## monoclinic zirconia in P21/c, #14, Tc at the Zr position, charge -1, spin 1, about C1 symmetry, nucleus: Zr with 7 O at 2.06 to 2.28 Å, 3.34 Å from the atom with the most spin
DD-PBE0 on HSE06 geometries results
spin-up minus spin-down electron count in the atom's Voronoi cell: 0.005 electrons

## diamond cubic Si in Fd-3m, Au on Si's site next to interstitial vanadium (V, which isn't a vacancy), charge +2, spin 1, about C2v symmetry, nucleus: Au with 4 Si at 2.42 to 2.48 Å and 1 V at 2.75 Å, part of the defect, 2.75 Å from the atom with the most spin
DFT-HSE06 results
spin-up minus spin-down electron count in the atom's Voronoi cell: -0.114 electrons
p-orbital spin population in the atom's PAW sphere: -0.060 electrons
integrated d spin density inside the atomic PAW sphere: -0.020 electrons

## 3C-silicon carbide in F-43m, #216, Mn at the Si position, 3C polytype, charge +1, spin 1, about Td symmetry, nucleus: C with 4 Si at 1.88 to 1.89 Å, 4.75 Å from the atom with the most spin, mean of 12 alike
r2SCAN on HSE06 geometries results
remark: may be spin-contaminated
spin-up minus spin-down electron count in the atom's Voronoi cell: -0.007 electrons

## HfO2 (hafnium oxide) in Pca21, #29, In at the Hf position, charge 0, spin 1/2, about C1 symmetry, nucleus: Hf with 7 O at 2.05 to 2.20 Å, 2.14 Å from the atom with the most spin
r2SCAN on HSE06 geometries results
remark: a lower, rearranged state exists; the electron may be partly the host's own
spin-up minus spin-down electron count in the atom's Voronoi cell: -0.006 electrons

## HfZrO4 (HZO) in Pc, #7, pair made of an O vacancy defect and Y at the Zr position, polar orthorhombic phase, Hf and Zr in alternate (001) planes, charge 0, spin 1/2, on the O site with 1 Hf and 2 Zr at a mean 2.11 Å, about C1 symmetry, nucleus: O with 2 Zr at 2.10 to 2.36 Å and 2 Hf at 2.17 to 2.20 Å, 2.2 Å from the atom with the most spin
r2SCAN on HSE06 geometries results
spin-up minus spin-down electron count in the atom's Voronoi cell: 0.072 electrons

## β-silicon nitride in P63/m, #176, pair made of Ti at the Si position and antisite Si on the N sublattice, charge 0, spin 1/2, on the N site with 3 Si at a mean 1.73 Å, about Cs symmetry, nucleus: Si with 4 N at 1.72 to 1.73 Å, 3.53 Å from the atom with the most spin, mean of 2 alike
PBEsol on HSE06 geometries results
spin-up minus spin-down electron count in the atom's Voronoi cell: 0.006 electrons

## GaAs (gallium arsenide), pair made of Zn at the Ga position and Si at the As position, charge -1, spin 1/2, about C3v symmetry, nucleus: Ga with 4 As at 2.45 to 2.46 Å, 6.18 Å from the atom with the most spin, mean of 3 alike
DFT-HSE06 results
spin-up minus spin-down electron count in the atom's Voronoi cell: 0.015 electrons
s-projected spin magnetization within the atom's PAW sphere: 0.002 electrons
p-orbital spin population in the atom's PAW sphere: 0.011 electrons
integrated d spin density inside the atomic PAW sphere: 0.003 electrons

## zinc-blende InP in F-43m, Pt on In's site, charge +1, spin 1, about Cs symmetry, nucleus: In with 4 P at 2.55 to 2.59 Å, 4.18 Å from the atom with the most spin, mean of 2 alike
DD-PBE0 on HSE06 geometries results
remark: the ground state is unsure
spin-up minus spin-down electron count in the atom's Voronoi cell: 0.023 electrons